Computed values

| formula | space group | method | result |
|---|---|---|---|
| C8H12O6P2 | #14 | HSE06 | computed smallest direct gap 5.54 eV; computed band gap including spin-orbit coupling 5.51 eV |
| CsRb3In2I6 | #12 | r²SCAN+rVV10 | computed smallest direct gap 3.14 eV; computed band gap including spin-orbit coupling 3.04 eV |
| UBr2Cl | #63 | HSE06 | computed smallest direct gap 1.85 eV |
| Y2SiCl2 | #166 | HSE06 | computed smallest direct gap 0.86 eV; computed band gap including spin-orbit coupling 0.33 eV |
| Pb2TiO(AsO4)2 | P21/c | HSE06 | computed smallest direct gap 3.93 eV; computed band gap including spin-orbit coupling 3.88 eV; computed smallest direct gap including spin–orbit coupling (SOC) 3.90 eV |
| dissakisite CaLaMgAl2Si3O12(OH) | - | HSE06 | computed smallest direct gap 7.04 eV; computed band gap including spin-orbit coupling 6.90 eV |
| Gd(SeO3)Cl | #62 | HSE06 | computed smallest direct gap 6.10 eV |
| Cs2PbZn2Se4 | #12 | HSE06 | computed smallest direct gap 2.32 eV; computed band gap including spin-orbit coupling 1.85 eV; computed smallest direct gap including spin–orbit coupling (SOC) 2.10 eV |
| C7H4BrN | #14 | HSE06 | computed smallest direct gap 4.51 eV; computed band gap including spin-orbit coupling 4.49 eV |
| KMgNpCl6 | #163 | HSE06 | computed smallest direct gap 3.98 eV |
| GeVO4 | #82 | HSE06 | computed smallest direct gap 2.88 eV |
| Cs2CaCdCl6 | Fm-3m | HSE06 | computed smallest direct gap 5.62 eV; computed band gap including spin-orbit coupling 5.60 eV |
| NaLiTcO4 | #63 | HSE06 | computed smallest direct gap 2.04 eV |
| CoV3(PO4)6 | #1 | HSE06 | computed smallest direct gap 2.55 eV |
| Ba2WF8 | #12 | HSE06 | computed smallest direct gap 2.16 eV |
| Cs2NaEuCl6 | #225 | HSE06 | computed smallest direct gap 2.60 eV |
| C14H11Cl2NO | #9 | HSE06 | computed smallest direct gap 4.52 eV; computed band gap including spin-orbit coupling 4.44 eV |
| C20H8CoN6S8 | #2 | HSE06 | computed smallest direct gap 1.24 eV |
| LaVOSe2 | #12 | HSE06 | computed smallest direct gap 0.86 eV |
| RhSeF | #156 | HSE06 | computed smallest direct gap 2.78 eV; computed band gap including spin-orbit coupling 1.70 eV |
| Li2VO(SO4)2 | #108 | HSE06 | computed smallest direct gap 4.71 eV |
| Ba4Ir3NbO12 | #166 | HSE06 | computed smallest direct gap 1.63 eV; computed band gap including spin-orbit coupling 1.12 eV; computed smallest direct gap including spin–orbit coupling (SOC) 1.34 eV |
| Cs6BrCl5 | #12 | HSE06 | computed smallest direct gap 5.93 eV; computed band gap including spin-orbit coupling 5.81 eV; computed smallest direct gap including spin–orbit coupling (SOC) 5.81 eV |
| CrSO4·3H2O | #9 | HSE06 | computed smallest direct gap 4.49 eV |